Simulation summary

reaction Co(tmeda)Cl* → CoCl* + tmeda* on Co(0001), tmeda: tetramethylethylenediamine by harmonic transition-state theory on RPBE//rev-vdW-DF2 (remark: no saddle, and the path may rise further) => log10 of the reverse rate constant in s⁻¹ at 300 °C, per site at unit coverages 8.1
hydroxylated ($\bar{1}$11) face of monoclinic-phase HfO$_2$ bearing 2.3 terminal and 2.3 bridging OH groups per square nanometer, N atom (bonded to C and W; one of 2 alike) of intact adsorbed W(NtBu)2(NMe2)2, coverage 0.57 per nm² by HSE06 ΔSCF on r2SCAN+rVV10 geometries (remark: not checked against measurements; at best metastable, as a reacted form is lower) => core-level N 1s binding-energy shift (relative to N bonded to C and W in gaseous W(NtBu)2(NMe2)2) 0.24 eV
low-cristobalite SiO$_2$(101) (single-silanol coverage: 4.9 nm⁻²), band of the antisymmetric Si-C stretch of CH3 bonded to Si (mixed with the rock of CH3 bonded to Si; one mode per cell) at the reacting site before the step O-SiMe3* + ZnEt2 → O-ZnEt* + SiMe3Et (earlier: SiMe3(NMe2) binds at O-H and loses NMe2 as HNMe2), 1.6 nm² cell by PBEsol => mean internuclear distance r of the bonds taking part in the stretch 1.865 Å
atomic O on the W(110) surface, the most weakly bound atom of an adsorbed layer of 5.3 O atoms/nm² (3 per cell), with the others left on the surface, most stable site by rev-vdW-DF2 => largest shift in a host atom's position caused by all oxygen atoms in the cell 0.14 Å, total strain energy of the substrate in the simulation cell, arising from all its O atoms 0.34 eV
W(110)/w-Al$_{0.67}$Sc$_{0.33}$N(0001)/W(110) capacitor in short circuit, 8 cation planes thick, ordered alloy with zigzag chains of the rarer cation, bcc W strained to fit the film, abrupt single-domain model, with 2/3 N added for each outermost cation at its top interface by PBEsol on r2SCAN+rVV10 geometries (remark: not checked against measurements; an electrode reconstructed) => difference in electron barrier height averaged over both contacts (upward minus downward polarisation) -0.17 eV, energy of the up-polarized state relative to the down-polarized state -1.65 J m-2
w-ZnO:Ca with Ca at 25% of cation sites, (0001) film at -1% biaxial strain, one quasi-random Zn36Ca12O48 cell, lowest unconstrained path found for polarization reversal in 48 formula units by PBEsol (remark: not checked against measurements) => polarization reversal barrier 41.6 meV per formula unit
amorphous In-Zn oxide (In:Zn = 1:5), O atom (of those within 4 Å) whose 1s level changes most at an O vacancy holding two H (charge 0) by r2SCAN ΔSCF (remark: not checked against measurements; a learned potential made the glass) => average O 1s chemical shift from the mean oxygen binding energy in the defect-free film (6 sites) -0.39 eV, O 1s core-level shift (CLS) from the mean O 1s BE of the defect-free film, minimum across 6 sites -0.82 eV, shift in O 1s core-electron binding energy (ΔCEBE) from the O average of the film without defects, maximum of 6 sites 0.13 eV, O 1s XPS BE shift variability between sites (1 SD, n = 6) 0.33 eV
reaction Ir(EtCp)(cod)* + O* → Ir(cyclo[C(CH2CH2)CHCHCHCH])(cod)* + OH* on Ir(100), cod: 1,5-cyclooctadiene by harmonic transition-state theory on optB88-vdW//rev-vdW-DF2 (remark: the same calculation in rev-vdW-DF2 missed its lab check on barriers; an adsorbate's ring lies on the surface, and has nearly left its metal; a lower path, on which other bonds change too, may exist) => log10 of the reverse rate constant in s⁻¹ at 300 °C, per site at unit coverages -22.6
non-crystalline In-Ga oxide of metal composition In:Ga = 2:1, Ga atom (neighbours O at 1.87, 1.90, 1.93 and 2.06 Å; H at 1.75 Å; nearest metal In at 3.17 Å; 1.75 Å from the defect) at an O vacancy holding two H (charge +2; as one H on metal and a hydroxyl; the missing O was bonded to 1 In and 2 Ga; nearest metals Ga at 1.8 Å, Ga at 2.0 Å, In at 2.6 Å, In at 3.3 Å and In at 3.3 Å) by r2SCAN (remark: such values missed their lab check; a learned potential made the glass; includes a lasting rearrangement of the glass) => C_Q (e²qQ/h) of ⁷¹Ga 23.4 MHz, quadrupole asymmetry parameter η 0.63
initially clean GaAs(110) after adsorption of 13.3 H atoms per nm², removal of one surface atom as AsH3(g), 1.35 nm² cell by HSE06//r2SCAN+rVV10 (remark: not checked against measurements; a rebuilt layer, which a real surface needn't reach; an upper bound) => energy required for removal at the least strongly held site found, any ligands being taken from the surface 0.19 eV
alpha-Al$_2$O$_3$, Ir substituting for Al (IrAl), charge +3, spin 3/2, about C3 symmetry, nucleus: O with 4 Al at 1.84 to 2.03 Å, 3.49 Å from the atom with the most spin, mean of 3 alike by PBEsol on HSE06 geometries => Fermi contact hyperfine coupling a$_{iso}$ of ¹⁷O -1.35 MHz, anisotropic ¹⁷O hyperfine coupling constant b (A∥ = a + 2b) -1.83 MHz, ¹⁷O C$_Q$ 1.81 MHz, integrated spin magnetization in the atom's Voronoi volume 0.030 electrons
reaction NH* + O* → OH* + N* on Si-terminated CoSi2(111) precovered with 5.4 SiCl per nm², 1.12 nm² cell by optB88-vdW//rev-vdW-DF2 (remark: not checked against measurements; the surface itself rearranges; the products may have a lower form, or attract) => ΔE$_{rxn}$ (species adsorbed separately) 0.50 eV